First-principles data

Crystal, Space group, System, Functional, Remark, Result
aluminum tantalate, C2/m, (001) plane strained biaxially by +0.75%, PET-MAD-S 1.6+D3(BJ) (machine-learned potential), -, strain energy per atom 1.649 meV/atom; mean in-plane stress (negative in compression) 2.972 GPa
Sn4S5Se3, Cm, uniaxial strain ε = +1.5% along [010], PET-OMAD-S+D3(BJ) (machine-learned potential), -, strain energy per atom 1.386 meV/atom; uniaxial stress (tension positive) 1.357 GPa
Na2OsO4, P-62m, (0001) plane strained biaxially by -2.4%, MACE-MPA-0 (machine-learned potential), -, strain energy per atom 5.657 meV/atom; mean in-plane stress (negative in compression) -3.139 GPa
GeSi3O8, C2, +2.4% uniaxial strain along [010], DFT (PBEsol), -, strain energy per atom 0.761 meV/atom; uniaxial stress (tension positive) 1.092 GPa
cubic sodium tantalate, -, "+3% [001] uniaxial strain, lateral dimensions fixed", DFT (PBE), -, strain energy per atom 13.78 meV/atom; uniaxial stress (tension positive) 11.26 GPa
CeTe, Fm-3m, +0.75% biaxial strain in the (001) plane, CHGNet 0.3.0 (machine-learned potential), -, strain energy per atom 1.340 meV/atom; mean in-plane stress (negative in compression) 0.890 GPa
aluminum niobate, Imm2, (001) plane strained biaxially by +3%, PET-MAD-S 1.6 (machine-learned potential), -, strain energy per atom 10.05 meV/atom; mean in-plane stress (negative in compression) 3.213 GPa
Ba2SrHfTi2O9, Cmmm, "+2% biaxial strain in the (001) plane, other dimensions held", r2SCAN meta-GGA, doubtful, strain energy per atom 12.59 meV/atom
GeSi3, P3m1, "(10-10)-plane biaxial strain: +2%, cell clamped out of plane", PET-OMat-S (machine-learned potential), -, strain energy per atom 9.872 meV/atom; mean in-plane stress (negative in compression) 3.649 GPa
stannite-type silver zinc tin sulfide, -, sheared by +3.6% between the [110] and [001] axes, SevenNet-l3i5+D3(BJ) (machine-learned potential), -, strain energy per atom 1.807 meV/atom; stress in shear 0.710 GPa
RuWO5, Amm2, (100) plane strained biaxially by -1.5%, WC, doubtful: it includes the strain energy of another functional's geometry, strain energy per atom 15.76 meV/atom
AgO4I, I-42m, (001) plane strained biaxially by +1%, PBE+D3(BJ), -, strain energy per atom 0.465 meV/atom; mean in-plane stress (negative in compression) 0.611 GPa
hafnium titanate, I-4m2, (001) plane strained biaxially by -0.75%, PET-MAD-S 1.6 (machine-learned potential), -, strain energy per atom 1.245 meV/atom; mean in-plane stress (negative in compression) -2.082 GPa
rubidium tungstate, C2/m, (001) plane strained biaxially by +1.5%, DFT (PBEsol), -, strain energy per atom 1.229 meV/atom; mean in-plane stress (negative in compression) 0.798 GPa
Cd3Pr, R-3m, +1% biaxial strain in the (0001) plane, PET-OMat-S (machine-learned potential), -, strain energy per atom 1.269 meV/atom; mean in-plane stress (negative in compression) 0.820 GPa
tetragonal perovskite barium titanate, -, (001) plane strained biaxially by -1%, rigid-ion Morse (force field), doubtful, strain energy per atom 1.703 meV/atom; mean in-plane stress (negative in compression) -2.176 GPa
Zr5CuPb3, P63/mcm, (0001) plane strained biaxially by -0.5%, MACE-MPA-0 (machine-learned potential), -, strain energy per atom 0.921 meV/atom; mean in-plane stress (negative in compression) -1.319 GPa
m-hafnium oxide, -, uniaxial strain ε = -1% along [010], DFT (PBE), -, strain energy per atom 0.975 meV/atom; uniaxial stress (tension positive) -2.502 GPa
Ga2Al2Sb3P, P3m1, +3% biaxial strain in the (0001) plane, DFT (PBE), doubtful: it includes the strain energy of another functional's geometry, strain energy per atom 2.817 meV/atom
CaSrNF, R3m, (0001) plane strained biaxially by +1%, DFT (PBEsol), -, strain energy per atom 1.370 meV/atom; mean in-plane stress (negative in compression) 1.486 GPa
tin telluride, -, "freestanding sheet, +1.5% in-plane uniaxial strain perpendicular to the shortest lattice vector", DFT (PBEsol), -, strain energy per atom 1.174 meV/atom; 2D uniaxial stress σ (positive in tension) 0.503 N/m
Ti4SeS7, -, "freestanding sheet, uniaxial strain of +0.75% parallel to the shortest primitive vector", DFT-LDA, "doubtful: the cells may differ in a second way, such as a distortion that only some of them made, so their differences needn't come from the stated change", strain energy per atom 0.268 meV/atom; 2D uniaxial stress σ (positive in tension) 0.555 N/m
AlB5N5P, Cm, sheared by +0.75% between the [100] and [010] axes, PBE+D3(BJ), -, strain energy per atom 0.319 meV/atom; stress in shear 1.197 GPa
half-Heusler ScNiBi, F-43m, "-2.4% biaxial strain in the (001) plane, other dimensions held", DFT (PBE), -, strain energy per atom 17.89 meV/atom; mean in-plane stress (negative in compression) -6.066 GPa
SnGeSi2O8, C2, (100) plane strained biaxially by +1.2%, MACE-MPA-0 (machine-learned potential), -, strain energy per atom 0.633 meV/atom; mean in-plane stress (negative in compression) 0.515 GPa
MgCdGa4O8, F-43m, "(001)-plane biaxial strain: +2%, cell clamped out of plane", SevenNet-0+D3(BJ) (machine-learned potential), -, strain energy per atom 9.429 meV/atom; mean in-plane stress (negative in compression) 6.422 GPa
SnSi4C5, Imm2, (001) plane strained biaxially by +1%, GFN1-xTB (tight binding), -, strain energy per atom 2.360 meV/atom; mean in-plane stress (negative in compression) 3.225 GPa
MgZnSi2O6, C2/c, sheared by +0.75% between the [100] and [010] axes, DFT (PBEsol), -, strain energy per atom 0.122 meV/atom; stress in shear 0.460 GPa
In2GaPAs2, Cm, (001) plane strained biaxially by -2%, DFT (PBEsol), -, strain energy per atom 7.021 meV/atom; mean in-plane stress (negative in compression) -2.266 GPa
CoPtNi2Si4, Pm, "+2% [001] uniaxial strain, lateral dimensions fixed", SevenNet-l3i5 (machine-learned potential), -, strain energy per atom 2.933 meV/atom; uniaxial stress (tension positive) 3.627 GPa
Cs2PtC2, P-3m1, uniaxial strain ε = +1.5% along [0001], PET-OMat-S (machine-learned potential), -, strain energy per atom 5.606 meV/atom; uniaxial stress (tension positive) 3.842 GPa
wurtzite SiGe, P63mc, uniaxial strain ε = -1.2% along [11-20], DFT (PBEsol), -, strain energy per atom 1.544 meV/atom; uniaxial stress (tension positive) -1.895 GPa